At the r2SCAN+rVV10 level, niobium incorporated on the tantalum sublattice (Nb<sub>Ta</sub>) (site 1 of 2) in MoSi<sub>8</sub>Ta<sub>2</sub>W (space group Cmm2) (dopant: Nb, 25%) shows an average DOS within approximately ±0.4 eV of the Fermi level of 0.231 states/eV per atom.